Task: estimate the PBEsol result for the band of the symmetric C-H stretch of CH3 bonded to C (mixed with the antisymmetric C-H stretch of CH3 bonded to O; 2 modes per cell) at the reacting site after the step N-H* + Hf(MeCp)2Me(OMe) → N-Hf(MeCp)2(OMe)* + CH4 on (0001) face of beta-Si3N4 carrying 6.0 NH2 sites and 6.0 NH sites per nm² (1.5 nm² surface cell) (remark: not checked against measurements; the product may have lower forms).
Answer: infrared band strength per cell for out-of-plane polarisation 20 km/mol